transition-state theory on ωB97M-V//r2SCAN+rVV10 predicts that the reaction [C4H9O3P]H* + RuCp2 → [C4H9O3P]Ru(C5H5)* + CpH (RuCp2 = bis(cyclopentadienyl)ruthenium) at a full inhibitor layer of butylphosphonic acid (bound by BuPO3H2 + OH* → PC4H10O3* + H2O; 3.4 per nm²) on amorphous SiO2 with 4.1 OH per nm² (1.45 nm² cell, gas at 10 Pa) (remark: not checked against measurements; one patch of a glass that a learned potential made; the slab has a lower form; with estimated vibrations) has an activation energy of the reaction from the adsorbed state, from the local Arrhenius slope at 250 °C of 2.67 eV, a log k (base 10, k in s⁻¹) for the surface reaction from the adsorbed state at 250 °C of -14.2, a lg(k_rev/s⁻¹), T = 250 °C of 0.7, an EA (Arrhenius) for volatile product desorption at 250 °C of 1.04 eV, a log10 of the desorption rate constant of the gaseous product in s⁻¹ at 250 °C of 7.6 and a log10 of the reaction probability per surface collision at 250 °C of -22.7.
transition-state theory on rev-vdW-DF2//r2SCAN+rVV10 predicts that the reaction O-H* + SnCl4 → O-SnCl3* + HCl on amorphous HfO2 with 6.7 OH per nm² (1.19 nm² cell, gas at 10 Pa) (remark: this method missed its lab check on sticking probabilities; a lower path may exist; one patch of a glass that a learned potential made; the saddle may be that of another motion) has an activation energy of the reaction from the adsorbed state, from the local Arrhenius slope at 250 °C of 1.28 eV, a log k (base 10, k in s⁻¹) for the surface reaction from the adsorbed state at 250 °C of 1.4, a lg(k_rev/s⁻¹), T = 250 °C of 12.5 and a log10 of the reaction probability per surface collision at 250 °C of -0.9.
transition-state theory on r2SCAN+rVV10 predicts that the reaction O-H* + AlMe2(OiPr) → O-AlMe(OiPr)* + CH4 (AlMe2(OiPr) = isopropoxodimethylaluminium) at a full inhibitor layer of bis(dimethylamino)dimethylsilane (bound by SiMe2(NMe2)2 + H* → SiC4H12N* + C2H7N; 1.8 per nm²) on a-Al2O3 slab with 7.2 surface OH per nm² (1.11 nm² surface unit cell, gas-phase pressure of 10 Pa) (remark: not checked against measurements; one patch of a glass that a learned potential made; the slab has a lower form; with estimated vibrations) has an activation energy of the reaction from the adsorbed state, from the local Arrhenius slope at 250 °C of 0.96 eV, a log10 of the frequency factor for reaction of the adsorbed molecule in s⁻¹ at 250 °C of 13.1, a log k (base 10, k in s⁻¹) for the surface reaction from the adsorbed state at 250 °C of 3.8, a lg(k_rev/s⁻¹), T = 250 °C of -4.8 and a log10 of the reaction probability per surface collision at 250 °C of 0.0.
transition-state theory on rev-vdW-DF2//r2SCAN+rVV10 predicts that the reaction N-H* + Ru(EtCp)(dmpd) → N-Ru(EtCp)* + Hdmpd (Ru(EtCp)(dmpd) = (2,4-dimethylpentadienyl)(ethylcyclopentadienyl)ruthenium) at a full inhibitor layer of acetic acid (bound by AcOH + NH2* → C2H3O2* + NH3; 4.3 per nm²) on a-Si3N4 with 4.3 NH2/nm² and 4.3 NH/nm² (1.16 nm² surface unit cell, gas-phase pressure of 10 Pa) (remark: not checked against measurements; from a constrained structure, not a true saddle; its edge-sharing tetrahedra may be unusually reactive; one patch of a glass that a learned potential made; the slab has a lower form; with estimated vibrations) has an activation energy of the reaction from the adsorbed state, from the local Arrhenius slope at 250 °C of 3.04 eV, a log k (base 10, k in s⁻¹) for the surface reaction from the adsorbed state at 250 °C of -15.0, a lg(k_rev/s⁻¹), T = 250 °C of -0.7 and a log10 of the reaction probability per surface collision at 250 °C of -26.9.
transition-state theory on rev-vdW-DF2//r2SCAN+rVV10 predicts that the reaction O-H* + Hf(NMe2)4 → O-Hf(NMe2)3* + HNMe2 (Hf(NMe2)4 = tetrakis(dimethylamido)hafnium) at a full inhibitor layer of (dimethylamino)trimethylsilane (bound by SiMe3(NMe2) + H* → SiC3H9* + C2H7N; 2.7 per nm²), less one molecule per cell, on amorphous WO3, OH coverage 4.1 nm⁻² (native WOx model) (1.46 nm² surface unit cell, gas-phase pressure of 10 Pa) (remark: not checked against measurements; from a constrained structure, not a true saddle; may be too low, as electrons probably enter the slab's coarsely sampled conduction band; one patch of a glass that a learned potential made; the top may be a constrained point on the way into the layer; with estimated vibrations) has an activation energy of the reaction from the adsorbed state, from the local Arrhenius slope at 250 °C of 1.56 eV, a log k (base 10, k in s⁻¹) for the surface reaction from the adsorbed state at 250 °C of -5.5, a lg(k_rev/s⁻¹), T = 250 °C of 6.2 and a log10 of the reaction probability per surface collision at 250 °C of -19.4.
transition-state theory on rev-vdW-DF2//r2SCAN+rVV10 predicts that the reaction Ru(tmm)(CO)3 → Ru(tmm)(CO)2* + CO* (Ru(tmm)(CO)3 = tricarbonyl(trimethylenemethane)ruthenium) at a full inhibitor layer of 1-hexyne (bound by BuCCH → C6H9* + ½ H2; 6.1 per nm²), less one molecule per cell, on bare (111) face of copper (1.48 nm² surface unit cell, gas-phase pressure of 10 Pa) (remark: not checked against measurements; from a constrained structure, not a true saddle; the inhibitors move aside, over an unknown barrier; the top may be a constrained point on the way into the layer; with estimated vibrations) has an activation energy of the reaction from the adsorbed state, from the local Arrhenius slope at 250 °C of 2.15 eV, a log k (base 10, k in s⁻¹) for the surface reaction from the adsorbed state at 250 °C of -8.7, a lg(k_rev/s⁻¹), T = 250 °C of -0.5 and a log10(forward TOF / s⁻¹) at 250 °C, without the back reaction of -19.2.
transition-state theory on optB88-vdW//r2SCAN+rVV10 gives the reaction HfCl4 → HfCl3* + Cl* at a full inhibitor layer of thiophene (bound by thiophene → C4H4S*; 2.7 per nm²), less one molecule per cell, on bare (110) face of tungsten (1.48 nm² surface unit cell, gas-phase pressure of 10 Pa) (remark: not checked against measurements; an unconfirmed saddle; with estimated vibrations) an activation energy of the reaction from the adsorbed state, from the local Arrhenius slope at 250 °C of 0.76 eV, a log k (base 10, k in s⁻¹) for the surface reaction from the adsorbed state at 250 °C of 5.8, a lg(k_rev/s⁻¹), T = 250 °C of 9.9 and a log10(forward TOF / s⁻¹) at 250 °C, without the back reaction of 4.1.
transition-state theory on optB88-vdW//r2SCAN+rVV10 gives the reaction O-H* + Hf(NMe2)4 → O-Hf(NMe2)3* + HNMe2 (Hf(NMe2)4 = tetrakis(dimethylamido)hafnium) at a full inhibitor layer of bis(dimethylamino)dimethylsilane (bound by SiMe2(NMe2)2 + H* → SiC4H12N* + C2H7N; 1.4 per nm²), less one molecule per cell, on Cu2O(100) with 5.6 bridging OH per 100 Å² (model for the native oxide on copper) (1.43 nm² surface unit cell, gas-phase pressure of 10 Pa) (remark: not checked against measurements; an unconfirmed saddle; with estimated vibrations) an activation energy of the reaction from the adsorbed state, from the local Arrhenius slope at 250 °C of 0.16 eV, a log k (base 10, k in s⁻¹) for the surface reaction from the adsorbed state at 250 °C of 11.6, a lg(k_rev/s⁻¹), T = 250 °C of 4.6 and a log10 of the reaction probability per surface collision at 250 °C of 0.0.